Calculated properties

| Formula | Space group | Method | Nearest-neighbour Al–Al distance [angstrom] | Nearest-neighbour bond length d(Au–Al) [angstrom] | Nearest-neighbour bond length d(Ca–Al) [angstrom] |
|---|---|---|---|---|---|
| tetragonal Ca₂AuAl₇ | P4̄m2, no. 115 | r2SCAN meta-GGA | 2.56 | 2.61 | 3.25 |